Crystal	Symmetry	System	Functional	Remark	Result
InGaZnO4 in the amorphous state	-	O atom (neighbours Ga at 1.91 Å (which has 4 O), In at 2.08 Å (4 O), In at 2.16 Å (5 O), Zn at 2.25 Å (6 O); 2.68 Å from the defect) at an O vacancy (charge +1; the missing O was bonded to 2 In and 2 Ga; nearest metals In at 2.0 Å, Ga at 2.1 Å, Ga at 2.3 Å, In at 2.6 Å and Zn at 2.9 Å)	LAK on r2SCAN geometries	a learned potential made the glass; it may ionize in a larger cell; this form is never the stable one in HSE06	s-orbital spin population in the atom's PAW sphere 0.006 electrons; atomic p spin population (PAW sphere) 0.038 electrons
m-hafnia	-	defect pair of an Y substitutional on Hf and a vacancy on the O sublattice (Y_{Hf}–V_{O}), charge 0, spin 1/2, on the O site with 3 Hf at a mean 2.08 Å, about C1 symmetry, nucleus: Hf with 6 O at 2.04 to 2.23 Å, 3.45 Å from the atom with the most spin	HSE06 hybrid DFT	hardly checked against measurements for such a metal; the orbital term is left out, and may be large; the isotropic part lacks core polarization	A_iso(¹⁷⁷Hf) 80.9 MHz; dipolar ¹⁷⁷Hf hyperfine coupling constant T (A∥ = a_iso + 2T) 10.2 MHz
a-SiO2 slab with 4.1 surface OH per nm²	-	reaction O-H* + SiMe3(NMe2) → O-SiMe3* + HNMe2 (SiMe3(NMe2) = (dimethylamino)trimethylsilane), at a gas pressure of 10 Pa, in a 1.45 nm² simulation cell	transition-state theory on rev-vdW-DF2//r2SCAN+rVV10	this method missed its lab check on sticking probabilities; one patch of a glass that a learned potential made; the saddle may be that of another motion; the slab has a lower form	Arrhenius activation energy at 250 °C, relative to the adsorbed state 0.71 eV; log10(k/s⁻¹) from the adsorbed state at 250 °C 4.5; log10 kr (reverse reaction, kr in s⁻¹) at 250 °C 0.8; log10 γ (γ = reaction probability per collision) at 250 °C -4.5
single Cu adatom on Ta(110) with 0.25 ML Pb substituted into the top layer	-	-	r2SCAN+rVV10	the added element's arrangement is assumed	d_min(adatom–Ta) at the saddle point of the lowest-energy hopping path 2.41 Å; height above the topmost atom of the clean surface at the saddle point of the lowest-barrier hop 1.48 Å; q_Bader(TS), lowest-barrier hop -0.25 e; abs(ms) of the adatom from Hirshfeld partitioning, saddle point of the lowest-barrier hop 0.00 μB
reaction Ru(tmm)* + O* → Ru* + CH2C(CH2)CH2O* on Ru(0001)	-	tmm: trimethylenemethane	rev-vdW-DF2	this method puts whole depositions too far uphill	ΔE of reaction with adsorbates at infinite separation 0.88 eV
tetragonal hafnium orthosilicate	#141	vacancy on the O sublattice (V_{O}), N↑ − N↓ equivalent to 0 μB at q = 0 and 1 μB at q = -1	HISS	one charge is never the lowest (negative U); such values missed their lab check	E_rel (q = 0, from the q = -1 geometry) 1.78 eV; Huang–Rhys factor in charge state 0, starting from the geometry of charge state -1 72; effective phonon energy at charge 0, 0/-1 configuration coordinate 22 meV; E_rel (q = -1, from the q = 0 geometry) 0.98 eV; Huang–Rhys factor in charge state -1, starting from the geometry of charge state 0 40; effective phonon energy at charge -1, 0/-1 configuration coordinate 18 meV
H-covered Si(111)	-	reaction BCl3(g) + H* → BCl2* + HCl(g) (exchange with a surface group; the two bonds swap partners) at a surface Si atom, 1.15 nm² cell	transition-state theory on HSE06-D3(BJ)//r2SCAN+rVV10 with a CCSD(T) cluster correction	not checked against measurements	log10(r/s⁻¹) per free site from the gas at 1 Torr and 400 °C -9.6; log10(r/s⁻¹) per free site from the gas at 1 Torr and 600 °C -6.8; log10(r/s⁻¹) per free site from the gas at 1 Torr and 800 °C -5.0; log10(r/s⁻¹) per free site from the gas at 1 Torr and 1000 °C -3.8; common logarithm of the rate coefficient in s⁻¹ for reaction from the adsorbed state at T = 400 °C -1.2; common logarithm of the rate coefficient in s⁻¹ for reaction from the adsorbed state at T = 600 °C 1.9
cubic molybdenum	#229	free-standing [110] nanowire (d = 0.79 nm), 14 atoms per unit cell	RPBE on rescaled r2SCAN geometries	-	maximum atomic magnetic moment 0.20 μB; algebraically smallest magnetic moment on any atom (largest moment defined as positive) -0.02 μB; net total of the atom-resolved magnetic moments (14-atom cell) 1.70 μB
SiHCl3(ads) on NiSi(111) with Ni/Si termination	-	-	rev-vdW-DF2	this method missed its lab check on binding energies	ΔG_ads (harmonic approximation, 200 °C, 10 Pa) 0.78 eV; ΔG_ads (harmonic approximation, 300 °C, 10 Pa) 1.02 eV; ΔG_ads (harmonic approximation, 400 °C, 10 Pa) 1.25 eV
H interstitial in 3:1:2 (In:Ga:Zn) amorphous In-Ga-Zn oxide	-	168-atom cell, configuration 1	HSE06 (relaxed in HSE06)	a learned potential made the glass; not checked against measurements; the RPA puts such levels lower in energy	+1/-1 charge-state transition level measured downward from the CBM (each charge at its preferred site, non-hydride configurations excluded at -1) -1.09 eV; EC − ε(+1/-1) with each charge state at its lowest-energy site -0.96 eV